A Li-on-Zn substitution adjacent to a Cu-on-Zn substitution in wurtzite zinc oxide (P63mc, #186) (charge 0, spin 1, about Cs symmetry, nucleus: Zn with 4 O at 1.96 to 2.01 Å, 3.3 Å from the atom with the most spin, mean of 2 alike) was studied in hybrid DFT (HSE06) (remark: the isotropic part lacks core polarization), where its isotropic hyperfine coupling constant of ⁶⁷Zn equals -2.91 MHz and its Zn-67 anisotropic HFCC A_dip (A∥ = A_iso + 2A_dip) equals -0.25 MHz.
A Zn-on-B substitution in cubic boron nitride (BN) (F-43m, #216) (charge +1, spin 1, about C3v symmetry, nucleus: Zn with 4 N at 1.79 to 1.83 Å, part of the defect, 1.83 Å from the atom with the most spin) was studied in DD-PBE0 on HSE06 geometries (remark: the isotropic part lacks core polarization), where its isotropic hyperfine coupling constant of ⁶⁷Zn equals -45.0 MHz and its Zn-67 anisotropic HFCC A_dip (A∥ = A_iso + 2A_dip) equals -6.89 MHz.
Within DD-PBE0 on HSE06 geometries, Mg on Al's site next to Zn on Al's site in alpha-Al2O3 (R-3c) (charge -1, spin 1/2, about C1 symmetry, nucleus: Zn with 6 O at 1.92 to 2.13 Å, part of the defect, 2.08 Å from the atom with the most spin) (remark: HSE06, which gave the structure, may spread the hole too far; the isotropic part lacks core polarization) is found to have an isotropic hyperfine coupling constant of ⁶⁷Zn of -54.2 MHz and a Zn-67 anisotropic HFCC A_dip (A∥ = A_iso + 2A_dip) of 12.8 MHz.